Simulation summary

crystal  space group  system  functional  result
Sr3CuSbTe2  P63/mmc  neutral Te vacancy  r2SCAN+rVV10  vacancy-induced change in total magnetic moment 0.00 μB
B1 YTe (100)  -  -  r2SCAN  specific surface energy 0.30 J m⁻²